{"compound": "heavily carbon-doped AlAs (F-43m, 1.4×10²¹ dopant atoms/cm³ on 6.25% of the aluminum sites)", "system": "periodic array of neutral dopants, at the undoped r2SCAN lattice, no spin-orbit coupling", "method": "TASK on r2SCAN geometries", "remark": "not checked against measurements", "share of the conduction band edge on C [%]": 9.3, "spin splitting of the conduction band edge (minority minus majority) [eV]": 0.107}